Simulation summary

With diffusion Monte Carlo on cohesion (with LDA's fixed nodes), we obtain for barium tritelluride (P4̄2₁m) a DMC cohesive energy of 3.35 eV per atom.